α-cristobalite SiO2(101) with 4.9 single silanols per nm², O atom (in C2H8NOSi; bonded to H and Si; accepting an H bond from O, donating an H bond to O) of the adsorbed product of the step O-SiH(NMe2)2* + H2O → O-SiH(NMe2)(OH)* + HNMe2 (earlier: SiH(NMe2)3 binds at O-H and loses NMe2 as HNMe2), coverage 0.61 per nm² by r²SCAN on r²SCAN+rVV10 geometries (remark: the product may have lower forms) → atoms-in-molecules (AIM) charge on O in the ground state -1.47 e, Bader charge of O with the core hole (hole charge included) -0.86 e, increase in the adsorbate's Bader electron population with the core hole (an overestimate of the charge transfer) 0.12
hydroxylated α-Al2O3(0001) surface with 15.3 bridging OH groups per nm², surface O atom (bonded to 2 Al, and to Al of the adsorbate; accepting an H bond from O; level with the adsorbate-free surface's top heavy atom) beside the adsorbed product of the step O-AlMe2* + O3 → O-AlMe(CH2-OOOH)* (earlier: AlMe3 monomer binds at O-H and loses Me as CH4), coverage 0.73 per nm² by r²SCAN on r²SCAN+rVV10 geometries (remark: the product may have lower forms) → atoms-in-molecules (AIM) charge on O in the ground state -1.64 e, Bader charge of O with the core hole (hole charge included) -0.93 e
monoclinic HfO2 (P21/c), Sn on Hf's site, charge -2, atom: O with 3 Hf at 2.10 to 2.16 Å and 1 Sn at 2.60 Å, 2.6 Å from the defect by r²SCAN → QTAIM atomic charge of O in the ground state -1.34 e, defect-induced change in the Bader charge on oxygen 0.01 e